First-principles data

[N12] hexagonal AuGa [P-6m2]: calculated band gap = 0.00 eV [lab value: AuGa (B31): band gap = 0 eV (a metal, no gap)]
[HSE06] trigonal SrCoO6Br [P312], -1% uniaxial strain along [0001]: calculated band gap = 2.87 eV
[LDA] trigonal CuRh2 [P-3m1]: mean atomic volume = 12.7 Å3/atom
[optB88-vdW] trigonal CrTiSi3C5 [P3m1]: mean atomic volume = 11.2 Å3/atom